[DFT-r2SCAN] NaEuIrH6 (F-43m): 1s-projected electron count per H site in the occupied bands = 1.2, mean energy of the filled hydrogen 1s states measured from the valence band edge = -5.65 eV
[DFT-r2SCAN] TlAc(SeO₄)₂ (#12): Se–O nearest-neighbor distance = 1.61 Å, Ac–O nearest-neighbor distance = 2.53 Å, Tl–O nearest-neighbor distance = 2.88 Å
[r2SCAN+rVV10] CsCdPuS₃ (#63): effective electron mass in the c direction = 1.9 m₀, conduction-band effective mass along a = 5.1 m₀
[DFT-r2SCAN] Mg₂Pd₃Zn (#123): computed energy gap = 0.00 eV
[r2SCAN+rVV10] MnC10O2N8H8 (P-1): average manganese spin moment with its induced spin polarisation included = 5 μ_B
[DFT-r2SCAN] Y₂NiIrB₂N₂ (#115): colour parameter L* = 67, CIELAB a* = 6, colour coordinate b* = 5, C*ab = 8
[DFT-r2SCAN] LiRu2B2 (P4/mbm): optical absorption per unit volume of a small spherical particle in water between 400 and 700 nm = 13 μm²/μm³, optical absorption per unit volume of a small spherical particle in water between 700 and 1350 nm = 4.0 μm²/μm³
[r2SCAN shifted to the HSE06 gap] CsMnIO₆ (#149): energy at which direct absorption first reaches 1 per micrometre = 4.19 eV, computed excess of the optical onset over the energy gap = 0.11 eV, energy at which direct absorption first reaches 10 per micrometre = 4.68 eV, α at 589 nm (direct transitions only) = 0.00 per μm, ideal solar cell efficiency η (thickness L = 0.5 μm, direct absorption) = 0.0 %
[DFT-r2SCAN] Sc6AsS3 (P21/m): cell volume per atom = 19.7 Å³ per atom
[DFT-r2SCAN] Ca2Ti7O16 (R-3): elastic modulus c15 = -32.8 GPa
[r2SCAN+rVV10] MgPtF₆ (#12): average QTAIM charge of Mg = 1.80 e, average QTAIM charge of Pt = 2.06 e, average QTAIM charge of F = -0.64 e
[DFT-r2SCAN] CuAlSe₂ (#160): Vzz(Cu) = 7.46 ×10²¹ V/m², quadrupole asymmetry parameter for copper = 0.00, Cu NQCC (absolute value) = 39.7 MHz, highest-frequency Cu NQR line = 19.8 MHz, Vzz(Al) = -2.51 ×10²¹ V/m², quadrupole asymmetry parameter for aluminum = 0.00